According to harmonic transition-state theory on RPBE//rev-vdW-DF2, the reaction Mo(CO)4* → Mo(CO)3* + CO* on Mo(110) has a log10 of the forward rate constant in s⁻¹ (200 °C) of 11.8, a log10 of the forward rate constant in s⁻¹ (300 °C) of 12.1, a log10 of the forward rate constant in s⁻¹ (400 °C) of 12.3 and a log10 of the backward rate constant in s⁻¹ (300 °C, per site at unit coverages) of 7.3.
According to harmonic transition-state theory on r2SCAN+rVV10//rev-vdW-DF2, the dissociation of adsorbed AlCl into adsorbed Al and Cl on Ir(111) (remark: the same calculation in rev-vdW-DF2 missed its lab check on barriers) has a log10 of the forward rate constant in s⁻¹ (200 °C) of -2.1, a log10 of the forward rate constant in s⁻¹ (300 °C) of 0.4, a log10 of the forward rate constant in s⁻¹ (400 °C) of 2.2, a log10 of the backward rate constant in s⁻¹ (300 °C, per site at unit coverages) of 9.8 and a log10 of the reaction probability per collision from the gas (300 °C) of 0.0.
At the harmonic transition-state theory on r2SCAN+rVV10//rev-vdW-DF2 level, the reaction Al(N(CH3)2)(Me-amd)* → Al(N(CH3)2)* + Me-amd* on Al/Sc-terminated Al3Sc(111) (Me-amd: N,N'-dimethylacetamidinate) (remark: the same calculation in rev-vdW-DF2 missed its lab check on barriers; DFT didn't follow the whole path) shows a log10 of the forward rate constant in s⁻¹ (200 °C) of -0.8, a log10 of the forward rate constant in s⁻¹ (300 °C) of 1.3, a log10 of the forward rate constant in s⁻¹ (400 °C) of 2.7 and a log10 of the backward rate constant in s⁻¹ (300 °C, per site at unit coverages) of 5.3.
According to harmonic transition-state theory on r2SCAN+rVV10//rev-vdW-DF2, the splitting of adsorbed Ta(NH3)I5 into adsorbed Ta(NH3)I4 and one iodine adatom on the nitrogen-terminated (10-11) plane of epsilon-phase TaN (remark: the same calculation in rev-vdW-DF2 missed its lab check on barriers) has a log10 of the forward rate constant in s⁻¹ (200 °C) of 12.0, a log10 of the forward rate constant in s⁻¹ (300 °C) of 12.0, a log10 of the forward rate constant in s⁻¹ (400 °C) of 12.1 and a log10 of the backward rate constant in s⁻¹ (300 °C, per site at unit coverages) of -17.2.
At the harmonic transition-state theory on r2SCAN+rVV10//rev-vdW-DF2 level, the surface reaction Ru(CO)4_ads → Ru(CO)3_ads + CO_ads over Ru(0001) (remark: the same calculation in rev-vdW-DF2 missed its lab check on barriers; it probably has a faster way to split; an earlier saddle may be higher) shows a log10 of the forward rate constant in s⁻¹ (200 °C) of 9.8, a log10 of the forward rate constant in s⁻¹ (300 °C) of 10.5, a log10 of the forward rate constant in s⁻¹ (400 °C) of 11.0, a log10 of the backward rate constant in s⁻¹ (300 °C, per site at unit coverages) of 5.8 and a log10 of the reaction probability per collision from the gas (300 °C) of 0.0.
According to harmonic transition-state theory on r2SCAN+rVV10//rev-vdW-DF2, the elementary step C2H2* → 2CH* on CoAl(110) (Al/Co-terminated) (remark: the same calculation in rev-vdW-DF2 missed its lab check on barriers; the slab's lower magnetic state isn't used) has a log10 of the forward rate constant in s⁻¹ (200 °C) of -4.6, a log10 of the forward rate constant in s⁻¹ (300 °C) of -1.5, a log10 of the forward rate constant in s⁻¹ (400 °C) of 0.7, a log10 of the backward rate constant in s⁻¹ (300 °C, per site at unit coverages) of 0.7 and a log10 of the reaction probability per collision from the gas (300 °C) of 0.0.
At the harmonic transition-state theory on rev-vdW-DF2 level, the reaction RhCl(PF3)2* → Rh(PF3)2* + Cl* on Rh(111) precovered with 10.2 Si per nm² (1.57 nm² cell) (remark: this method missed its lab check on clean surfaces' barriers; an adsorbed state may be short-lived; it may split as it lands; no saddle, as the path falls straight to the products; may be too fast, as any rise to the separated fragments isn't counted) shows a log10 of the forward rate constant in s⁻¹ (200 °C) of 10.0, a log10 of the forward rate constant in s⁻¹ (300 °C) of 10.4 and a log10 of the forward rate constant in s⁻¹ (400 °C) of 10.7.
According to harmonic transition-state theory on rev-vdW-DF2, the reaction Ti(CH3CH(CH3)O)4(NH)* + H* → Ti(CH3CH(CH3)O)3(NH)* + CH3CH(CH3)OH* on N/Ti-terminated TiN(100) (remark: this method missed its lab check on barriers; the saddle is only one stage's, and another may be higher; DFT didn't follow the whole path) has a log10 of the forward rate constant in s⁻¹ (200 °C, per site at unit coverages) of 2.9, a log10 of the forward rate constant in s⁻¹ (300 °C, per site at unit coverages) of 4.7, a log10 of the forward rate constant in s⁻¹ (400 °C, per site at unit coverages) of 6.0 and a log10 of the backward rate constant in s⁻¹ (300 °C, per site at unit coverages) of 7.4.
According to harmonic transition-state theory on optB88-vdW//rev-vdW-DF2, the reaction C2* → 2 C* on Si-terminated IrSi(011) (axes b < a < c) (remark: the same calculation in rev-vdW-DF2 missed its lab check on barriers; a lower path, on which other bonds change too, may exist) has a log10 of the forward rate constant in s⁻¹ (200 °C) of -12.8, a log10 of the forward rate constant in s⁻¹ (300 °C) of -8.3, a log10 of the forward rate constant in s⁻¹ (400 °C) of -5.1 and a log10 of the backward rate constant in s⁻¹ (300 °C, per site at unit coverages) of 6.1.
At the harmonic transition-state theory on optB88-vdW//rev-vdW-DF2 level, the surface reaction Mo(NH)(OH)Cl2(ads) → Mo(NH)(OH)Cl(ads) + Cl(ads) on the Mo/N-terminated (001) plane of β-Mo2N (remark: the same calculation in rev-vdW-DF2 missed its lab check on barriers; the program warned about an electronic state) shows a log10 of the forward rate constant in s⁻¹ (200 °C) of 6.1, a log10 of the forward rate constant in s⁻¹ (300 °C) of 7.4, a log10 of the forward rate constant in s⁻¹ (400 °C) of 8.2 and a log10 of the backward rate constant in s⁻¹ (300 °C, per site at unit coverages) of 8.1.
According to harmonic transition-state theory on r2SCAN+rVV10//rev-vdW-DF2, the reaction Co(cyclo[CCHCHCHCH])* → Co* + cyclo[CCHCHCHCH]* on Co/Si-terminated CoSi(100) (remark: the same calculation in rev-vdW-DF2 missed its lab check on barriers; the energy of spin polarization is rev-vdW-DF2's; no saddle was found on the path; the slab's lower magnetic state isn't used) has a log10 of the forward rate constant in s⁻¹ (200 °C) of -9.6, a log10 of the forward rate constant in s⁻¹ (300 °C) of -5.3, a log10 of the forward rate constant in s⁻¹ (400 °C) of -2.3 and a log10 of the backward rate constant in s⁻¹ (300 °C, per site at unit coverages) of 8.1.
According to harmonic transition-state theory on r2SCAN+rVV10//rev-vdW-DF2, loss of hydrogen to the surface, cyclo[CH2CH2CH2CH2CH2]* → cyclo[CH2CH2CH2CH2CH]* + H*, on Si-terminated C54-TiSi2(111) (remark: the same calculation in rev-vdW-DF2 missed its lab check on barriers) has a log10 of the forward rate constant in s⁻¹ (200 °C) of -2.9, a log10 of the forward rate constant in s⁻¹ (300 °C) of -0.4, a log10 of the forward rate constant in s⁻¹ (400 °C) of 1.4, a log10 of the backward rate constant in s⁻¹ (300 °C, per site at unit coverages) of 0.2 and a log10 of the reaction probability per collision from the gas (300 °C) of -12.8.
At the harmonic transition-state theory on r2SCAN+rVV10//rev-vdW-DF2 level, the decomposition of the PH adsorbate to H and P adatoms on aluminum-terminated theta-CuAl2(001) (remark: the same calculation in rev-vdW-DF2 missed its lab check on barriers) shows a log10 of the forward rate constant in s⁻¹ (200 °C) of 8.4, a log10 of the forward rate constant in s⁻¹ (300 °C) of 9.2, a log10 of the forward rate constant in s⁻¹ (400 °C) of 9.7 and a log10 of the backward rate constant in s⁻¹ (300 °C, per site at unit coverages) of 6.8.
At the harmonic transition-state theory on optB88-vdW//rev-vdW-DF2 level, the reaction Al(C2H5)3F* + IrF5* → Al(C2H5)2F* + Ir(C2H5)F5* on Al/Ir-terminated IrAl(110) (remark: the same calculation in rev-vdW-DF2 missed its lab check on barriers; a bond is so stretched that an adsorbate may be little more than its pieces; a lower path, on which other bonds change too, may exist; a lower minimum lies just before the saddle; only an estimate, as no saddle converged; further bonds break past the saddle) shows a log10 of the forward rate constant in s⁻¹ (200 °C, per site at unit coverages) of -8.5, a log10 of the forward rate constant in s⁻¹ (300 °C, per site at unit coverages) of -4.5 and a log10 of the forward rate constant in s⁻¹ (400 °C, per site at unit coverages) of -1.7.
According to harmonic transition-state theory on r2SCAN+rVV10//rev-vdW-DF2, the reaction RhCl(CO)2* + Si* → Rh(CO)2* + SiCl* on Si-terminated MnP-type RhSi(011) (axes b < a < c) (remark: the same calculation in rev-vdW-DF2 missed its lab check on barriers) has a log10 of the forward rate constant in s⁻¹ (200 °C, per site at unit coverages) of 4.0, a log10 of the forward rate constant in s⁻¹ (300 °C, per site at unit coverages) of 5.7, a log10 of the forward rate constant in s⁻¹ (400 °C, per site at unit coverages) of 6.9 and a log10 of the backward rate constant in s⁻¹ (300 °C, per site at unit coverages) of 2.0.